Crystal & Case & Theory & Vacuum-aligned lowest empty level of the slab after reaction and purge of any gaseous product [eV] \\
\hline
α-cristobalite SiO2(101) with 4.9 single silanols per nm² & reaction O-H* + Ti(OEt)4 → O-Ti(OEt)3* + EtOH (first ligand exchange), 1.63 nm² cell & HSE06-D3(BJ)//r²SCAN+rVV10 & -2.11 \\